Calculated properties

Co2TiSi (space group P4/mmm) / DFT-r2SCAN / volumetric mass density: 6.78 g/cm³ / E_hull (compound itself excluded from the hull): 243 meV/atom / energy of cohesion: 5.14 eV per atom / DOS at the Fermi level: 0.39 per eV per atom